Simulation summary

[MACE-MPA-0+D3(BJ) (machine-learned potential)] Cd2TiO4 (C2/m): arithmetic mean of the Voigt and Reuss shear moduli = 41.75 GPa, Hill-averaged Young's modulus = 113.2 GPa, polycrystalline Poisson's ratio ν (Hill average) = 0.356, longitudinal wave velocity of the polycrystalline aggregate = 5.324 km s⁻¹, vt (polycrystal) = 2.519 km s⁻¹, Debye temperature from elastic constants = 367.2 K